Calculated properties

r2SCAN+DMFT on the frontier bands at 600 K with U = 3.1 eV and J = 0.29 eV gives the strontium molybdenum oxide Sr$_2$MoO$_4$ [Cmce] (u: 3.1, j: 0.29, bands: r2scan, kelvin: 600) an instantaneous local magnetic moment along one axis from DMFT on the frontier bands of 1.82 Bohr magnetons.
r2SCAN+DMFT on the frontier bands at 600 K predicts that AsMoO$_4$ [Cc] has an instantaneous local magnetic moment along one axis from DMFT on the frontier bands of 0.97 Bohr magnetons.
r2SCAN+DMFT on the frontier bands at 600 K predicts that the strontium chromium titanium oxide Sr$_2$CrTiO$_6$ [Fm$\bar{3}$m] (bands: r2scan, kelvin: 600) has an instantaneous local magnetic moment along one axis from DMFT on the frontier bands of 1.99 Bohr magnetons.
r2SCAN+DMFT on the frontier bands at 600 K gives SrNbSe3 [Pnma] (bands: r2scan, kelvin: 600) an instantaneous local magnetic moment along one axis from DMFT on the frontier bands of 1 Bohr magnetons.
r2SCAN+DMFT on the frontier bands at 600 K predicts that K2NiF4-type O$_4$Sr$_2$V (bands: r2scan, kelvin: 600) has an instantaneous local magnetic moment along one axis from DMFT on the frontier bands of 0.99 Bohr magnetons.
r2SCAN+DMFT on the frontier bands at 600 K predicts that cubic BaO$_3$V (bands: r2scan, kelvin: 600) has an instantaneous local magnetic moment along one axis from DMFT on the frontier bands of 1.01 Bohr magnetons.
r2SCAN+DMFT on the frontier bands at 600 K gives the titanium oxide Ti$_2$O$_3$ [C2/c] (bands: r2scan, kelvin: 600) an instantaneous local magnetic moment along one axis from DMFT on the frontier bands of 1 Bohr magnetons.
r2SCAN+DMFT on the frontier bands at 600 K gives the thulium chromium oxide Tm$_2$Cr$_2$O$_7$ [I4$_1$/a] (bands: r2scan, kelvin: 600) (remark: 4f moments left out) an instantaneous local magnetic moment along one axis from DMFT on the frontier bands of 1.99 Bohr magnetons.
r2SCAN+DMFT on the frontier bands at 600 K predicts that the magnesium vanadium oxide MgV$_2$O$_4$ [I4$_1$/a] (bands: r2scan, kelvin: 600) has an instantaneous local magnetic moment along one axis from DMFT on the frontier bands of 1.99 Bohr magnetons.
r2SCAN+DMFT on the frontier bands at 330 K gives the lithium rhodium oxide Li$_2$RhO$_3$ [C2/m] (bands: r2scan, kelvin: 330) an instantaneous local magnetic moment along one axis from DMFT on the frontier bands of 1 Bohr magnetons.